1. CuYSTe (P2₁/c, no. 14), (010) slab, 7.4 Å film: HSE06 surface energy 0.76 J/m²
2. MoV₈ (I4/mmm, no. 139), (100) slab, 17.9 Å film: SevenNet-0 (machine-learned potential) surface energy 3.00 J/m²
3. La3Sb2S (P-3m1), (10-10) surface, 3.8 Å film: r2SCAN surface energy 1.23 J/m²
4. FeAs₄ (C2/m, no. 12), (001) slab, 4.6 Å film: PBEsol surface energy 1.04 J/m²
5. CuAg (P4/mmm, no. 123), (110) slab, 8.2 Å film: HSE06 (remark: doubtful: it includes the strain energy of another functional's geometry) surface energy 1.01 J/m²
6. Hf4ZrC2N3 (I4mm), (110) surface, 4.6 Å film: PBEsol surface energy 1.88 J/m²
7. HgCaBr₂ (R-3m, no. 166), (11-20) slab, 6.2 Å film: PET-OMat-S (machine-learned potential) surface energy 0.20 J/m²
8. Heusler InCu₂Y (Fm-3m, no. 225), (110) slab, 4.6 Å film: PBEsol surface energy 1.33 J/m²
9. SnInCu (P4₂/mmc, no. 131), (101) slab, 14.6 Å film: HSE12 (remark: doubtful: it includes the strain energy of another functional's geometry) surface energy 0.63 J/m²
10. VNbSb₄ (Cm, no. 8), (010) slab, 3.6 Å film: MACE-MPA-0 (machine-learned potential) surface energy 0.82 J/m²
11. ZnNi₂Ca₂ (Immm, no. 71), (100) slab, 4.1 Å film: rev-vdW-DF2 (remark: doubtful: it includes the strain energy of another functional's geometry) surface energy 1.00 J/m²
12. CdGeO₃ perovskite (Pnma, no. 62), (001) slab, 10.5 Å film: LDA (remark: doubtful: it includes the strain energy of another functional's geometry) surface energy 1.16 J/m²
13. CdTlSbCl₆ (P312, no. 149), (11-20) slab, 3.4 Å film: PBEsol surface energy 0.18 J/m²
14. RuV₂Ta (F-43m, no. 216), (110) slab, 8.6 Å film: LDA (remark: doubtful: it includes the strain energy of another functional's geometry) surface energy 3.25 J/m²
15. Ni₃Pd (R-3m, no. 166), (11-20) slab, 5.1 Å film: PET-OMat-S (machine-learned potential) surface energy 1.98 J/m²
16. Sn₂Al₃RhSc₃ (P-62m, no. 189), (10-10) slab, 18.0 Å film: r2SCAN surface energy 1.11 J/m²